First-principles data

According to GGA-PBEsol, Sn2Zn2Se3Te [C2] has an average volume per atom of 25.7 Å³ per atom. At the GGA-PBEsol level, SrGeSb2O8 [C2/m] shows an average volume per atom of 14.2 Å³ per atom. According to PET-MAD-S 1.6 (machine-learned potential), AuPd₄ [I4/mmm] has an average volume per atom of 15.6 Å³ per atom. At the SevenNet-l3i5 (machine-learned potential) level, pyrite-type ZnO₂ (-4.5% biaxial strain in the (001) plane) shows an average volume per atom of 9.7 Å³ per atom. At the GGA-PBEsol level, In₄GaP₄Sb [Imm2] (at 3 GPa) shows an average volume per atom of 24.8 Å³ per atom. At the HSE06+D3(BJ) level, ZrS₂ [R3̄m] shows an average volume per atom of 21.6 Å³ per atom. According to GGA-PBEsol, InAgSn₈ [C222] has an average volume per atom of 26.2 Å³ per atom. According to HSE, LaYPdZn [F4̄3m] has an average volume per atom of 24.2 Å³ per atom. According to MS-PBEl, ZrCoNiSi₂ [I4̄m2] has an average volume per atom of 13.6 Å³ per atom. At the DFT-LDA level, Ti₄InSiC₂ [P6̄m2] shows an average volume per atom of 13.3 Å³ per atom. At the r²SCAN level, Cs₂Li₂HfSe₄ [C222] shows an average volume per atom of 32.1 Å³ per atom. At the r2SCAN+D3(BJ) level, Sn₂Pt₂S₆TeSe [Cm] shows an average volume per atom of 22.5 Å³ per atom. At the rVV10 level, HfPt2Se5Te [P3m1] shows an average volume per atom of 24.3 Å³ per atom. According to WC, LaNiCu₂ [R3m] has an average volume per atom of 17.2 Å³ per atom. According to HSE, Sc₂TaC₂ [C2/c] has an average volume per atom of 14.5 Å³ per atom. According to mBEEF, B2 CoAl [Pm3̄m] has an average volume per atom of 11.1 Å³ per atom. At the GGA-PBEsol level, Zr3SnO8 [I-42m] shows an average volume per atom of 11.2 Å³ per atom. At the HSE level, LiCuGa₂SeS₃ [P1] shows an average volume per atom of 20.2 Å³ per atom. According to GGA-PBEsol, NaPtPS₂O₂ [Ima2] has an average volume per atom of 22.0 Å³ per atom. According to EAM (force field), Ti₄CuAl₅ [P6̄m2] has an average volume per atom of 16.9 Å³ per atom. At the GGA-PBEsol level, SrPt2Zn3 [P6/mmm] shows an average volume per atom of 18.0 Å³ per atom. At the MS1 level, Sb₂AlAs₃ [P3̄m1] shows an average volume per atom of 22.2 Å³ per atom. At the GGA-PBEsol level, CdHgZn₄Se₆ [P3m1] shows an average volume per atom of 24.3 Å³ per atom. At the HSE06+D3(BJ) level, PtS₂Cl₆ [P1̄] shows an average volume per atom of 25.2 Å³ per atom. At the HSE06+D3 level, Se₅S₃ [P1] (at 8 GPa) shows an average volume per atom of 21.1 Å³ per atom. At the HSE level, BaHfV2O8 [P-3m1] shows an average volume per atom of 16.6 Å³ per atom. At the MACE-MPA-0 (machine-learned potential) level, Cu₂Tl₂STe₃ [C2] shows an average volume per atom of 29.7 Å³ per atom. According to r²SCAN, RbLi₂CuS₂ [I4/mmm] has an average volume per atom of 21.8 Å³ per atom. According to MACE-MPA-0 (machine-learned potential), Mg₅Co [P4/mmm] (remark: doubtful: it relaxed to a cell whose proportions differ from the given one's by over 8%) has an average volume per atom of 19.8 Å³ per atom. According to DFT-LDA, hexagonal MnCoGe [P63/mmc] has an average volume per atom of 11.4 Å³ per atom. At the r²SCAN level, InAl₂P₃ [P3m1] (at 2 GPa) shows an average volume per atom of 21.6 Å³ per atom. At the r²SCAN level, PbGeO₄ [I4̄m2] shows an average volume per atom of 13.1 Å³ per atom.